First-principles data

At the DD-r2SCAN level, Al on Si's site next to Te on Si's site in diamond cubic Si (Fd-3m) (in its lowest form at each charge) shows a charge-state transition level (0/+1) referenced to the VBM of 0.98 eV, a ∂(ε(+1/0) − E_VBM)/∂P of -8 meV/GPa and a pressure coefficient of EC − ε(+1/0) of -9 meV/GPa.
According to HISS, the point defect N_i in HZO (Pc) (net spin 1 μB at charge 0 and 0 μB at charge -1) (remark: this method missed its lab check) has a charge-state transition level (-1/0) referenced to the VBM of 3.31 eV and a charge-state transition level (-1/0) under the CBM of 3.19 eV.